At the r²SCAN on HSE06 geometries level, a vacancy on the carbon sublattice (V_C) in 3C-carborundum in F-43m (3C polytype, charge +1, spin 1/2, about Cs symmetry, nucleus: C with 4 Si at 1.86 to 1.89 Å, 1.86 Å from the atom with the most spin, mean of 4 alike) shows a net spin on the atom (in its Voronoi cell) of 0.031 electrons. At the r²SCAN on HSE06 geometries level, a complex of an arsenic dopant on a silicon site and a carbon dopant on an oxygen site (As_Si–C_O) in alpha-quartz silicon(IV) oxide (charge 0, spin 1/2, about C1 symmetry, nucleus: C with 1 O at 1.35 Å, 1 Si at 1.85 Å and 1 As at 1.89 Å, part of the defect and with the most spin) shows a net spin on the atom (in its Voronoi cell) of 0.721 electrons.